First-principles data

Bi8Ge7NbTe20 (001) (Cm) by r2SCAN+rVV10 -> surface energy γ 0.2 J m-2
CuIrZr4 (100) (I422) by r²SCAN -> surface energy γ 1.9 J m-2
hexagonal YGaO3 (P63cm), (21-30) surface by r²SCAN -> surface energy γ 1.0 J m-2
La2O5Pd2 (121) (P42/m) by r²SCAN -> surface energy γ 1.2 J m-2
CN3Y8 (10-17) (R-3m) by r²SCAN -> surface energy γ 1.2 J m-2
AsCo2Te2 (0001) (P63/mmc), no spin by r2SCAN+rVV10 -> surface energy γ 0.2 J m-2
CuSi (Immm), (001) surface by GGA-PBEsol -> surface energy γ 1.0 J m-2
GaHf2Rh5 (010) (Pbam) by r²SCAN -> surface energy γ 2.4 J m-2
Sb5Si3Zr4 (001) (P-4m2) by r²SCAN -> surface energy γ 0.8 J m-2
AgCuSiTe4Zn (103) (I-4) by r2SCAN+rVV10 -> surface energy γ 0.5 J m-2
Ni2O8Te3 (001) (C2/c) by r²SCAN -> surface energy γ 0.5 J m-2
BiCa2O6V (110) (Cmc21) by r²SCAN -> surface energy γ 0.7 J m-2
TlCu2Te3 (Cc), (001) surface by r2SCAN+rVV10 -> surface energy γ 0.5 J m-2
ordered CdTe0.8Se0.2 (010) (Imm2) by r2SCAN+rVV10 -> surface energy γ 0.4 J m-2
Cu3Se2 (P-421m), (001) surface by r²SCAN -> surface energy γ 0.4 J m-2
ordered Hf0.5Zr0.5Os (211) (Fm-3m) by r2SCAN+rVV10 -> surface energy γ 3.2 J m-2